{"compound": "CH3CH2CH2CH2* → CH3CH2CH2CH* + H* on Si-terminated TiSi(210) (b < c < a)", "method": "harmonic transition-state theory on RPBE//rev-vdW-DF2", "remark": "the barrier may be too low, as DFT didn't follow the whole path", "log10 kf(200 °C) in s⁻¹": 5.1, "log10 kf(300 °C) in s⁻¹": 6.4, "log10 kf(400 °C) in s⁻¹": 7.4, "log10 of the reverse rate constant in s⁻¹ at 300 °C, per site at unit coverages": 5.7}
{"compound": "reaction Cu(Me-amd)* → Cu* + Me-amd* on Al-terminated θ-CuAl2(001)", "system": "Me-amd: N,N'-dimethylacetamidinate", "method": "harmonic transition-state theory on rev-vdW-DF2", "remark": "this method missed its lab check on barriers; the saddle has no imaginary mode on a rigid slab", "log10 kf(200 °C) in s⁻¹": 9.5, "log10 kf(300 °C) in s⁻¹": 10.0, "log10 kf(400 °C) in s⁻¹": 10.3}
{"compound": "Ni(iPr-amd)2* → Ni(CH3CH(CH3)NC(CH3)NC(CH3)CH3)(iPr-amd)* + H* on Al/Ni-terminated NiAl(110) in the presence of 4.9 preadsorbed C2H5 per nm²", "system": "1.64 nm² cell, iPr-amd: N,N'-diisopropylacetamidinate", "method": "harmonic transition-state theory on r2SCAN+rVV10//rev-vdW-DF2", "remark": "the same calculation in rev-vdW-DF2 missed its lab check on clean surfaces' barriers; the barrier may be too high, as the path starts above the reactants' lowest state; may be too fast, as any rise to the separated fragments isn't counted", "log10 kf(200 °C) in s⁻¹": -3.3, "log10 kf(300 °C) in s⁻¹": -0.6, "log10 kf(400 °C) in s⁻¹": 1.3, "log10 of the reactive sticking coefficient at 300 °C, neglecting site blocking by the layer": -11.5}
{"compound": "the reaction SiH3CH3* → SiH2CH3* + H* on Si-terminated CoSi2(111) precovered with 3.4 (EtCp) per nm²", "system": "1.49 nm² cell", "method": "harmonic transition-state theory on rev-vdW-DF2", "remark": "this method missed its lab check on clean surfaces' barriers; the layer has a lower arrangement that the search missed; the barrier may be too high, as the path starts above the reactants' lowest state", "log10 kf(200 °C) in s⁻¹": -3.5, "log10 kf(300 °C) in s⁻¹": -1.0, "log10 kf(400 °C) in s⁻¹": 0.8, "log10 of the reactive sticking coefficient at 300 °C, neglecting site blocking by the layer": -13.4}
{"compound": "reaction Ir(CH2CHCHCH2)(Cp)* → Ir(cyclo[CCHCHCHCH])(CH2CHCHCH2)* + H* on Ir(211)", "method": "harmonic transition-state theory on rev-vdW-DF2", "remark": "this method missed its lab check on barriers", "log10 kf(200 °C) in s⁻¹": 11.2, "log10 kf(300 °C) in s⁻¹": 11.5, "log10 kf(400 °C) in s⁻¹": 11.8}
{"compound": "the reaction Mo(CH2CHCH2)Cp(CO)2* → Mo(CH2CHCH2)(CO)2* + (Cp)* on Mo(110) precovered with 11.4 O per nm²", "system": "1.75 nm² cell", "method": "harmonic transition-state theory on RPBE//rev-vdW-DF2", "remark": "the layer rearranges into a higher form than its reference, and a lower one may exist; the layer has a lower arrangement that the search missed; a lower path may have been missed; only an estimate, as no saddle converged; may be too fast, as any rise to the separated fragments isn't counted; DFT didn't follow the whole path; the reactant is unbound in this method, so this means little", "log10 kf(200 °C) in s⁻¹": -13.4, "log10 kf(300 °C) in s⁻¹": -8.3, "log10 kf(400 °C) in s⁻¹": -4.6}
{"compound": "the reaction SiH2I2* → SiH2I* + I* on Si-terminated C54-TiSi2(111) precovered with 10.3 CH3 per nm²", "system": "1.36 nm² cell", "method": "harmonic transition-state theory on r2SCAN+rVV10//rev-vdW-DF2", "remark": "the same calculation in rev-vdW-DF2 missed its lab check on clean surfaces' barriers; the surface itself rearranges; the layer rearranges into a lower form than its reference; the layer has a lower arrangement that the search missed; counts from the reactant's rearranged layer; may include a further rebuilding of the surface; the barrier may be too low, as DFT didn't follow the whole path", "log10 kf(200 °C) in s⁻¹": -4.6, "log10 kf(300 °C) in s⁻¹": -1.4, "log10 kf(400 °C) in s⁻¹": 0.9}
{"compound": "reaction Hf(CH3O)(MeCp)* → Hf(CH3O)* + (MeCp)* on Si-terminated HfSi(210) (axes b < c < a)", "method": "harmonic transition-state theory on optB88-vdW//rev-vdW-DF2", "remark": "the same calculation in rev-vdW-DF2 missed its lab check on barriers; DFT didn't follow the whole path", "log10 kf(200 °C) in s⁻¹": -7.9, "log10 kf(300 °C) in s⁻¹": -4.2, "log10 kf(400 °C) in s⁻¹": -1.7, "log10 of the reverse rate constant in s⁻¹ at 300 °C, per site at unit coverages": 9.3}
{"compound": "reaction Ni(CO)4* → Ni(CO)3* + CO* on Si-terminated NiSi2(111) precovered with 5.2 CO per nm²", "system": "cell cross-section 1.15 nm^2", "method": "harmonic transition-state theory on RPBE//rev-vdW-DF2", "remark": "the surface itself rearranges; may be too fast, as any rise to the separated fragments isn't counted; the reactant is unbound in this method, so this means little", "log10 kf(200 °C) in s⁻¹": -2.9, "log10 kf(300 °C) in s⁻¹": -0.4, "log10 kf(400 °C) in s⁻¹": 1.4}
{"compound": "*HCHO → *HCO + *H on PF3*-precovered Rh(111), 3.0 PF3* nm⁻²", "system": "cell cross-section 1.01 nm^2", "method": "harmonic transition-state theory on r2SCAN+rVV10//rev-vdW-DF2", "remark": "the same calculation in rev-vdW-DF2 missed its lab check on clean surfaces' barriers; the slab's lower magnetic state isn't used", "log10 kf(200 °C) in s⁻¹": 13.0, "log10 kf(300 °C) in s⁻¹": 13.1, "log10 kf(400 °C) in s⁻¹": 13.1, "log10 of the reverse rate constant in s⁻¹ at 300 °C, per site at unit coverages": 6.8}
{"compound": "the reaction CH2CH2I* → C2H4* + I* on Pt(111)", "method": "harmonic transition-state theory on r2SCAN+rVV10//rev-vdW-DF2", "remark": "the same calculation in rev-vdW-DF2 missed its lab check on barriers", "log10 kf(200 °C) in s⁻¹": 12.7, "log10 kf(300 °C) in s⁻¹": 12.8, "log10 kf(400 °C) in s⁻¹": 12.9, "log10 of the reverse rate constant in s⁻¹ at 300 °C, per site at unit coverages": -1.0}
{"compound": "reaction Ru(acac)2(CO)2* → Ru(CH3C(O)CHC(CH2)O)(acac)(CO)2* + H* on Ru(10-15)", "system": "acac: acetylacetonate", "method": "harmonic transition-state theory on r2SCAN+rVV10//rev-vdW-DF2", "remark": "the same calculation in rev-vdW-DF2 missed its lab check on barriers; the barrier may be far too high, as the path may not begin at the reactant's lowest pose", "log10 kf(200 °C) in s⁻¹": 10.3}
{"compound": "decomposition of SiI3CH2CHCH2* into SiI2CH2CHCH2* and I* over Ni/Si-terminated NiSi(010) (lattice constants ordered b < a < c)", "method": "harmonic transition-state theory on rev-vdW-DF2", "remark": "this method missed its lab check on barriers", "log10 kf(200 °C) in s⁻¹": 10.9, "log10 kf(300 °C) in s⁻¹": 11.3, "log10 kf(400 °C) in s⁻¹": 11.5, "log10 of the reverse rate constant in s⁻¹ at 300 °C, per site at unit coverages": -3.0, "log10 γ at 300 °C, γ = reaction probability per gas-surface collision": 0.0}
{"compound": "SiHCl3* dissociation into SiHCl2* and Cl* on the Si-terminated (112) surface of tetragonal MoSi2 with 5.6 preadsorbed I atoms per nm²", "system": "cell cross-section 1.24 nm^2", "method": "harmonic transition-state theory on rev-vdW-DF2", "remark": "this method missed its lab check on clean surfaces' barriers; the surface itself rearranges; the barrier may be too high, as the path starts above the reactants' lowest state; the layer rearranges into a higher form than its reference, and a lower one may exist; the search may have missed a lower arrangement of the layer", "log10 kf(200 °C) in s⁻¹": -6.6, "log10 kf(300 °C) in s⁻¹": -3.4, "log10 kf(400 °C) in s⁻¹": -1.1}
{"compound": "Al(CH3)2Cl(ads) → Al(CH3)Cl(ads) + CH3(ads) on mixed-terminated (Al/Ru) RuAl(110)", "method": "harmonic transition-state theory on rev-vdW-DF2", "remark": "this method missed its lab check on barriers; it probably has a faster way to split", "log10 kf(200 °C) in s⁻¹": 11.9, "log10 kf(300 °C) in s⁻¹": 12.0, "log10 kf(400 °C) in s⁻¹": 12.1, "log10 of the reverse rate constant in s⁻¹ at 300 °C, per site at unit coverages": 9.6, "log10 γ at 300 °C, γ = reaction probability per gas-surface collision": 0.0}
{"compound": "surface reaction CH3C(CH2)NH_ads → CH2C(CH2)NH_ads + H_ads on HfN(100), Hf/N termination", "method": "harmonic transition-state theory on RPBE//rev-vdW-DF2", "log10 kf(200 °C) in s⁻¹": 0.3, "log10 kf(300 °C) in s⁻¹": 2.4, "log10 kf(400 °C) in s⁻¹": 3.8, "log10 of the reverse rate constant in s⁻¹ at 300 °C, per site at unit coverages": 2.1}